## rhombohedral ScZr3Fe2Al6 (#160)
r²SCAN results
formation energy from the elements: -0.49 eV atom⁻¹

## trigonal Sc6W3Sn2C6 (#162)
r²SCAN results
formation energy from the elements: -0.55 eV atom⁻¹